First-principles data

Task: estimate the DFT-HSE06 result for rhombohedral Li4Mg2ON2 (space group R3m).
Answer: theoretical min. direct gap 2.49 eV

Task: estimate the linear response in PBEsol result for CaIrP (space group P213).
Answer: EPC constant λ 0.27